First-principles data

crystal & symmetry & functional & remark & ΔH_mix relative to Tl2MnBr6 (Fm-3m) and Tl2MnCl6 (Fm-3m) [meV/atom] \\
\hline
Tl2MnBr2Cl4 & I4/mmm & HSE06 & doubtful: it includes the strain energy of another functional's geometry & -0.202 \\
Tl2MnBr4Cl2 & I4/mmm & HSE06 & doubtful: it includes the strain energy of another functional's geometry & -0.616 \\